Simulation summary

Task: estimate the r2SCAN+rVV10 result for a rutile TiO2 supercell (16 formula units) with 1 Mg and 2 Ta substituting for Ti atoms (lowest arrangement found, stress-free, space group Cm) (remark: not checked against measurements; the rutile cell can't hold a distortion that may lower it).
Answer: Ta effective coordination number 6, maximum deviation of tantalum from its ideal crystallographic position 0.05 Å, mean distance between magnesium and its coordinating neighbours 2.044 Å, minimum Mg bond distance d_min 2.033 Å, Mg effective coordination number 6 and maximum deviation of magnesium from its ideal crystallographic position 0.02 Å

Task: estimate the r2SCAN+rVV10//rev-vdW-DF2 result for CHCHCHCC* → C2H2* + CHCC* on Si-terminated NbSi2(10-12) (remark: the same calculation in rev-vdW-DF2 missed its lab check; the barrier may be far too high, as the path may not begin at the reactant's lowest pose).
Answer: ETS − EIS, with the adsorbed reactant as initial state 1.77 eV

Task: estimate the PBE0-D3(BJ)//ωB97X-D3(BJ) result for the gas-phase dissociative electron attachment e⁻ + SiF2(NMe2) → SiF(NMe2) + F⁻ (remark: not checked against measurements).
Answer: thermochemical threshold at 0 K 1.26 eV

Q: What does HSE06-D3(BJ)//r2SCAN+rVV10 with a CCSD(T) cluster correction give for the reaction B(CH3)3(g) → B(CH3)2* + CH3* (dissociative adsorption) at two bonded surface atoms (bare Si and bare Si) on hydrogen-passivated silicon (110) surface outside the reaction site (1.25 nm² cell) (remark: not checked against measurements)?
A: The E_ads before reaction (negative = bound) is -0.36 eV and the reaction energy relative to the separated reactants is -2.02 eV.

Q: What does ωB97X-D3(BJ) give for gaseous HfCpCl3⁻ (doublet, anion of: trichloro(cyclopentadienyl)hafnium)?
A: The lowest spin population on an individual chlorine atom from Hirshfeld analysis is 0.02 and the highest Hirshfeld spin population among the chlorine atoms is 0.06.

Task: estimate the RPBE//r2SCAN+rVV10 result for the reaction BuCN → C5H8N* + H* (by C-H scission; BuCN = pentanenitrile) on bare W(110) slab (1.13 nm² cell) (remark: not checked against measurements).
Answer: E(adsorbed products) − E(separated reactants) -2.04 eV

Task: estimate the RPBE//r2SCAN+rVV10 result for the reaction W(CO)6 → W(CO)5* + CO* on bare (100) face of TiN (1.16 nm² cell) (remark: not checked against measurements).
Answer: E(adsorbed products) − E(separated reactants) 0.67 eV

Q: What does LAK ΔSCF on r2SCAN geometries give for an In atom (neighbours O at 2.11, 2.17, 2.18 and 2.27 Å; H at 1.81 Å; nearest metal Zn at 3.00 Å; 1.81 Å from the defect) at an O vacancy holding two H (charge 0; as two H on metals; the missing O was bonded to 4 In; nearest metals In at 2.1 Å, In at 2.3 Å, In at 2.3 Å, In at 2.5 Å and Zn at 3.5 Å) in low-density a-InGaZnO4 (ρ = 5.53 g/cm³) (remark: not checked against measurements; a learned potential made the glass; the structure isn't a minimum in HSE06)?
A: The In 3d XPS binding energy shift vs. the mean over In atoms in the defect-free film is 0.09 eV.

Task: estimate the r2SCAN+rVV10 with HSE06 band edges result for interstitial iron in h-BN (remark: a lower state may be missing; less sure for a partly filled d or f shell; the host's gap may be too narrow).
Answer: (0/+1) level relative to the valence band maximum 2.99 eV and donor ionization energy (0/+1) 2.52 eV

Q: What does r2SCAN+rVV10 give for Ca/Nb-codoped Hf0.5Zr0.5O2 in the antipolar Pbca phase, 6.25 cation% Ca and 12.5 cation% Nb (stress-free, one quasi-random Hf13Zr13Nb4Ca2O64 cell)?
A: The effective coordination number of niobium is 6.4, the average bond length lav of Nb is 2.043 Å, the effective coordination number of hafnium is 6.8, the average bond length lav of Hf is 2.133 Å, the effective coordination number of zirconium is 6.7 and the average bond length lav of Zr is 2.144 Å.

Q: What does HSE06-D3(BJ) on r2SCAN+rVV10 geometries give for a bilayer of α-In2Se3-type Ga2S3 (fourfold side down) sliding from AbBcA BaAcB to AbBcA CbBaC stacking (sites lettered from the bottom, anions in capitals) (remark: not checked against measurements)?
A: The change in the electrostatic potential jump, upper minus lower vacuum is -16.6 mV and the magnitude of ΔP_2D/2 on switching (out-of-plane dipole per unit area) is 0.074 pC/m.

Task: estimate the PBEsol ΔSCF on r2SCAN+rVV10 geometries result for a Cl atom (in Cl4W; bonded to W, and to Mo of the surface; one of 2 alike) of the adsorbed product of the step WCl5 → WCl4* + Cl* on Mo(110) (clean surface) (coverage 0.89 per nm²) (remark: not checked against measurements; the product may have lower forms).
Answer: ΔBE(Cl 2p3/2) vs. Cl bonded to H in HCl(g) (adsorbate-free surface work function Φ added) -3.55 eV

Q: What does HSE06 on r2SCAN+rVV10 geometries give for a free-standing (001) slab of tetragonal (P42/nmc) HfO2 with 6 cation layers (indexed on a 3.6 × 3.6 × 5.2 Å cell, 2×1 cell, bare) (remark: not checked against measurements)?
A: The energy of the parent bulk crystal relative to the bulk monoclinic (P21/c) phase is 154.7 meV per cation.

Q: What does rev-vdW-DF2 give for CH3CH2CH3 adsorbed on Ru/Si-terminated CsCl-type RuSi(110)?
A: The ΔE_ZPE,ads is -0.02 eV, the Bader charge on the adsorbate (net) is 0.00 e, the work function change upon adsorption at one adsorbate per 0.97 nm² is -0.40 eV and the maximum harmonic vibrational wavenumber of the adsorbate is 2996 1/cm.

Q: What does r2SCAN+rVV10 on rescaled rev-vdW-DF2 geometries give for substitutional Mo at a site 4.5 Å below the Pd(111) surface (remark: the same calculation in rev-vdW-DF2 missed its lab check on pure metals)?
A: The formation energy of substitutional Mo on the Pd site (referenced to the elemental solids) is -1.23 eV.

Q: What does rev-vdW-DF2 give for Mo(NH)(CO)4 bound to the (001) face of β-Mo2N terminated by both molybdenum and nitrogen (remark: this method missed its lab check; some starts fell apart, so it may be short-lived)?
A: The E_f [Mo(s)/CH4(g)/H2O(g)/NH3(g)/H2(g) references] is 4.10 eV.